DFT results

Task: estimate the vdW-DF2 result for a (1 0 0) slab of Zn2GaPN4 (I-4) (6.7 Å thick film) (remark: doubtful: the cell's symmetry or starting geometry may have kept it from a lower structure).
Answer: VBM depth below vacuum 6.48 eV

Q: What does DFT-r2SCAN give for ZrAuZn4 (P6/mmm)?
A: The lattice parameter along the a axis is 4.293 Å and the c-axis length is 6.003 Å.

Q: What does r²SCAN+rVV10 give for the (100) surface of W2Mo8Cr (C2/m) (7.6 Å film)?
A: The surface formation energy is 4.09 J m⁻².

Q: What does DFT-PBEsol give for Sr3Fe2SnO9 (P-3m1)?
A: The magnetic moment per atom is 0.49 μB/atom.

Task: estimate the DFT-r2SCAN result for AuAl (P4/nmm).
Answer: lattice parameter along the a axis 3.568 Å and c-axis length 5.263 Å

Q: What does r²SCAN+rVV10 give for the (110) surface of PbPo (Fm-3m) (11.6 Å film)?
A: The conduction band minimum below the vacuum level is 4.36 eV.

Q: What does optPBE-vdW give for α-TeVO4?
A: The magnetic moment per atom is 0.17 μB/atom.

Task: estimate the r²SCAN+D3(BJ) result for the (11-20) surface of HfTiPd4Al2 (P-6m2) (8.4 Å film).
Answer: computed bandgap 0.00 eV

Task: estimate the DFT-r2SCAN result for the Ni_Co defect in LaCoC2 (Amm2) (on 1 of 8 sublattice sites).
Answer: lattice parameter along the a axis 3.925 Å, lattice parameter b 4.535 Å, c-axis length 6.128 Å, average bond length at the dopant site (4 nearest neighbors) 2.011 Å and relative change in volume per atom 0.185 %

Task: estimate the r²SCAN+SOC result for Sc4Ag2ZnGa (R-3m).
Answer: DOS within ~0.4 eV of E_F 0.779 states/eV per atom

Task: estimate the WC result for HfZr12Zn3 (P4/mmm).
Answer: DOS within ~0.4 eV of E_F 1.070 states/eV per atom

Q: What does DFT (LDA) give for In2GaTe3 (I4/mmm)?
A: The computed bandgap is 0.00 eV.

Q: What does DFT (LDA) give for Mg2SeS (Fmm2)?
A: The ΔH_mix relative to MgSe (I-43m) and MgS (I-43m) is 1.869 meV per atom.

Task: estimate the HISS result for a (11-20) slab of Nb4C2SiGe (P-6m2) (8.0 Å thick film).
Answer: computed bandgap 0.00 eV

Q: What does DFT-r2SCAN give for a (1 0 0) slab of BaMgIn3 (I-4m2) (4.8 Å thick film)?
A: The work function Φ is 3.25 eV.

Q: What does DFT (LDA) give for the V_Se^{0} defect (site 2 of 5) in Ti2Sn2SSe7 (P1) (36-site supercell)?
A: The DOS within ~0.4 eV of E_F is 0.287 states/eV per atom.

Task: estimate the DFT-HSE06 result for the V_Se^{0} defect (site 2 of 2) in lithium aluminum diselenide (Pna2_1) (32-site supercell).
Answer: mean outward NN displacement Δr around the defect 0.141 Å and maximum displacement of a host atom from its unrelaxed position 1.034 Å

Q: What does DFT-HSE06 give for Cu2ZnSiS3Te (Cm)?
A: The smallest interatomic separation is 2.140 Å.

Task: estimate the BLYP result for Y4P4Te3Se (Cm) (remark: doubtful: it includes the strain energy of another functional's geometry).
Answer: ΔH_mix relative to YPSe (P21/m) and YPTe (P21/m) 16.38 meV per atom

Task: estimate the DFT-PBEsol result for La18Ir3Co2Ni (P-1).
Answer: DOS within ~0.4 eV of E_F 1.206 states/eV per atom and ΔH_mix relative to La6IrCo (R-3) and La6IrNi (R-3) -0.129 meV per atom

Q: What does DD-PBE0 give for Rb2PdH6 (Fm-3m)?
A: The computed largest gap near E_F is 6.078 eV and the computed electronic gap between occupied and empty levels is 6.078 eV.

Q: What does DFT-HSE06 give for a (0 1 0) slab of HgZn4S2Te3 (Cm) (8.3 Å thick film)?
A: The conduction band minimum below the vacuum level is 3.45 eV.

Task: estimate the DFT-PBEsol result for ScAuCuGa (F-43m).
Answer: cell volume per atom 15.8 Å³/atom

Task: estimate the DFT-HSE06 result for SrPbHf2O6 (Imm2).
Answer: lattice parameter along the a axis 5.786 Å, lattice parameter b 8.121 Å and c-axis length 5.814 Å